DFT results

* tetragonal Al5 Cu4 Ni1 in P4/mmm, no. 123: r²SCAN formation enthalpy -0.30 eV/atom